compound; case; theory; remark; net Ru gain per ALD cycle at a substrate temperature of 100 °C [atoms/nm²]
Ru deposition on an Ru(0001) substrate by thermal ALD with sequential exposures to RuOF₄ and then CH₃CH(CH₃)OH; doses: 10 Pa for 2 s then 100 Pa for 10 s, with 5 s purges; a mean-field microkinetic model on rev-vdW-DF2 (worse than guessing on published processes); "this model missed its lab check; no growth of Ru, with solid RuO2 favoured; that may be false, as this functional puts deposition too far uphill; not yet steady; the outcome rests on a by-product's vapour pressure, which is very unsure"; 0.00